{"formula": "MgYAu4Zn2", "sg": "R-3m", "case": "Sc-on-Y substitution, 1 out of 4", "xc": "HSE06", "substitution energy [eV]": 0.35}
{"formula": "PdAu2Sn2", "sg": "C2/c", "xc": "HISS", "remark": "doubtful", "D(E) averaged from about 0.2 eV below to about 0.2 eV above E_F [states/eV per atom]": 0.289}
{"formula": "ordered Mg0.125Zn0.875S0.5Se0.5", "sg": "P3m1", "case": "neutral Li interstitial, calculated in a cell of 48 atoms", "xc": "optPBE-vdW", "remark": "doubtful", "total magnetization of the cell [Bohr magnetons]": 0.000, "largest local spin magnetic moment μ_spin [Bohr magnetons]": 0.000}
{"formula": "SrMg8Zn4", "sg": "C2/m", "case": "neutral Zn-on-Mg antisite (12-fold site), 26-atom cell, from the pure elements", "xc": "HSE06", "remark": "doubtful: it includes the strain energy of another functional's geometry", "formation enthalpy [eV]": -0.16}
{"formula": "Ga2AlNAs2", "sg": "Cm", "case": "(010) surface, 3.7 Å film", "xc": "HSE06", "CBM depth below vacuum [eV]": 3.22}
{"formula": "Fe4Ir", "sg": "I4/m", "case": "(110) facet, 4.6 Å thick", "xc": "r²SCAN", "magnetization M [μB/atom]": 2.62}
{"formula": "Zr2RhAu6", "sg": "C2/m", "xc": "r2SCAN+SOC", "D(E) averaged from about 0.2 eV below to about 0.2 eV above E_F [states/eV per atom]": 0.384}
{"formula": "Hf2C", "sg": "R-3m", "xc": "PBEsol", "volume [Å³/atom]": 16.0}